MgV₂Se₄ (C2/m, no. 12) was studied in r2SCAN meta-GGA (remark: doubtful: a missing or small moment may come from starting with too little spin, or none), where its formation energy equals -0.98 eV/atom.

Within DFT (PBEsol), AgNi₄Zn₅ (P4/mmm, no. 123) is found to have a resistivity at 300 K of 5.0 μΩ cm.